DFT results

bare W(110), reaction Mo(cht)(CO)3 → C10H7MoO3* + H* (by C-H scission; Mo(cht)(CO)3 = tricarbonyl(cycloheptatriene)molybdenum) at a full inhibitor layer of butanal (bound by butanal → C4H7O* + ½ H2; 4.0 per nm²), less one molecule per cell,, 1.48 nm² cell by r2SCAN+rVV10 (remark: the inhibitors move aside, over an unknown barrier) -> Bader charge of the reacting W atom at the transition state 0.26 e, Bader charge of the reacting C atom at the transition state -0.30 e, Bader charge of the reacting H atom at the transition state -0.10 e